First-principles data

Formula  System  Functional  Result
isolated neutral Be–Ca atom pair  lowest-energy spin-unrestricted solution found  scalar-relativistic r2SCAN  expectation value of S² (2.2 Å apart) 2.06; expectation value of S² (2.4 Å apart) 2.07; expectation value of S² (2.6 Å apart) 2.08; expectation value of S² (2.8 Å apart) 0.58
an isolated pair of neutral H and Zr atoms  lowest electronic state found, spin-unrestricted  scalar-relativistic r2SCAN  expectation value of S² (0.05 Å apart) 8.75; expectation value of S² (0.07 Å apart) 8.75; expectation value of S² (0.1 Å apart) 8.75; expectation value of S² (0.125 Å apart) 8.75; expectation value of S² (0.15 Å apart) 8.75; expectation value of S² (0.2 Å apart) 8.75
isolated neutral Xe–Tl atom pair  lowest-energy spin-unrestricted solution found  scalar-relativistic r2SCAN  expectation value of S² (0.9 Å apart) 0.76; expectation value of S² (1 Å apart) 0.77; expectation value of S² (1.1 Å apart) 0.77; expectation value of S² (1.2 Å apart) 0.76; expectation value of S² (1.3 Å apart) 0.76; expectation value of S² (1.4 Å apart) 0.76
an isolated pair of neutral Ge and Rb atoms  lowest electronic state found, spin-unrestricted  scalar-relativistic r2SCAN  expectation value of S² (2.2 Å apart) 3.75; expectation value of S² (2.4 Å apart) 3.75; expectation value of S² (2.6 Å apart) 3.75